First-principles data

| Crystal | Space group | Case | Theory | Remark | ΔE_sub [eV] |
|---|---|---|---|---|---|
| monoclinic MgWO₄ | - | W-site Se, 1-in-8 replacement | r2SCAN+rVV10 | doubtful: it includes the strain energy of another functional's geometry | 7.59 |
| TaSn2 | P3212 | Ge substituting for Sn, 1 in 18 | BEEF-vdW | doubtful: it includes the strain energy of another functional's geometry | -0.24 |
| Heusler MnCo2Si | Fm-3m | In substituting for Mn, 1 in 8 | r2SCAN+rVV10 | - | 2.71 |
| SrCa₂Ga₂ | P4/mbm, tetragonal | Sr-site La, 1-in-6 replacement | r2SCAN+SOC | doubtful: it includes the strain energy of another functional's geometry | -0.06 |
| CaPd₂Ga₃ | P6/mmm, hexagonal | Ga-site Al, 1-in-18 replacement | DFT (PBEsol) | - | -0.18 |
| Zr₆CoSn₂ | P6̄2m, hexagonal | Zr-site Sc (13-fold site), 1-in-18 replacement | HSE06 hybrid DFT | doubtful: it includes the strain energy of another functional's geometry | -0.01 |
| ordered PbSe₀.₅Te₀.₅ | Pm, monoclinic | Te-site Bi (site 3 of 3), 1-in-6 replacement | SOGGA | - | 1.28 |
| ordered HfS₁.₂₅Te₀.₇₅ | Pm, monoclinic | Te-site Sb (site 3 of 3), 1-in-6 replacement | HSE06+D3(BJ) | - | 1.82 |
| ilmenite-type LiNbO3 | R-3 | Ir substituting for Li, 1 in 8 | DFT-LDA | doubtful: it includes the strain energy of another functional's geometry | 6.63 |
| Ba₆Ni₅O₁₅ | R32, rhombohedral | Ni-site Co (site 2 of 3), 1-in-5 replacement | optB88-vdW | doubtful: it includes the strain energy of another functional's geometry | -0.75 |
| Y₂S₂Se | Immm, orthorhombic | S-site As, 1-in-14 replacement | AM05 | doubtful: it includes the strain energy of another functional's geometry | 3.20 |
| SrMgInAl₂ | Imm2, orthorhombic | Sr-site Ca, 1-in-9 replacement | SG4 | doubtful: it includes the strain energy of another functional's geometry | 0.22 |
| zinc blende InP | F4̄3m, cubic | In-site Fe, 1-in-16 replacement | MACE-MPA-0 (machine-learned potential) | - | 1.14 |
| TiW2Mn | F-43m | Fe substituting for Mn, 1 in 8 | r2SCAN+rVV10 | - | 0.23 |
| LaAuZnAs2 | P3m1 | In substituting for Zn, 1 in 9 | SevenNet-0 (machine-learned potential) | - | 0.12 |
| YPt3As | I4mm | Au substituting for Pt (8-fold site), 1 in 15 | optB88-vdW | doubtful: it includes the strain energy of another functional's geometry | 0.81 |
| Sr₂AlO₃H | I4mm, tetragonal | Al-site Cd, 1-in-9 replacement | DFT-LDA | doubtful: it includes the strain energy of another functional's geometry | 7.62 |
| Zr₆AgIn | Pm3̄, cubic | In-site Mg, 1-in-4 replacement | SevenNet-0 (machine-learned potential) | - | 0.99 |
| IrBiSe | P213 | Sn substituting for Bi, 1 in 8 | DFT (PBEsol) | doubtful | -0.07 |
| Au2Ag3In2 | C2/m | Pd substituting for Ag (next to 5 Ag, 4 Au and 3 In), 1 in 12 | BEEF-vdW | doubtful: it includes the strain energy of another functional's geometry | -0.47 |
| Mg₂Mo₃O₈ | P6₃mc, hexagonal | Mg-site Cu (6-fold site), 1-in-4 replacement | DFT (PBEsol) | doubtful: a label or description may not fit the structure that was computed | 5.04 |
| MgScSe2 | P-3m1 | Cl substituting for Se (next to 3 Mg and 3 Sc), 1 in 18 | rMS-RPBEl | - | 1.22 |
| K₂HfTaO₆ | Fm3̄m, cubic | K-site Ca, 1-in-8 replacement | PET-OMat-S (machine-learned potential) | - | -4.02 |
| TiNb₂ | I4/mmm, tetragonal | Ti-site Ta, 1-in-9 replacement | BEEF-vdW | - | -0.12 |
| Y₅Co₂Si | Fmmm, orthorhombic | Co-site Zn (site 1 of 2), 1-in-8 replacement | HSE06 hybrid DFT | - | -1.10 |
| stannite Cu₂ZnSnSe₄ | - | Sn-site Y, 1-in-4 replacement | r2SCAN+SOC | doubtful: it includes the strain energy of another functional's geometry | -2.99 |
| MgSb2P2O10 | P1 | Ge substituting for P (site 1 of 2), 1 in 6 | r2SCAN+D3(BJ)-ATM | - | 3.35 |
| MoO₃-II | - | Mo-site Cd, 1-in-8 replacement | DFT-LDA | doubtful: it includes the strain energy of another functional's geometry | 10.77 |
| BaMnAl₃ | Pm3̄m, cubic | Ba-site K, 1-in-8 replacement | r2SCAN+rVV10+SOC | - | 1.42 |
| La₃Pd₅Si | C2/m, monoclinic | Pd-site Pt (12-fold site), 1-in-20 replacement | WC | doubtful: it includes the strain energy of another functional's geometry | -0.43 |
| ScZr₅Zn₄ | P4/mmm, tetragonal | Zn-site Ga (site 1 of 2), 1-in-16 replacement | PET-OMat-S (machine-learned potential) | - | -0.49 |
| SnGe4Si | Pm | Pb substituting for Sn (next to 3 Ge and 1 Si), 1 in 4 | HSE06 hybrid DFT | doubtful: it includes the strain energy of another functional's geometry | 0.65 |